Computed values

According to rev-vdW-DF2, the reaction Mo((CH3)3CN)2Cl* → Mo((CH3)3CN)Cl* + (CH3)3CN* on Mo(110) (remark: this method missed its lab check; the saddle has no imaginary mode on a rigid slab) has a barrier height from the adsorbed reactant to the transition state of 0.18 eV. According to optB88-vdW//rev-vdW-DF2, dissociation of adsorbed CCCC into 2 adsorbed C2 on Ru(0001) (remark: the same calculation in rev-vdW-DF2 missed its lab check; the barrier may be too low, as DFT didn't follow the whole path) has a barrier height from the adsorbed reactant to the transition state of 1.30 eV.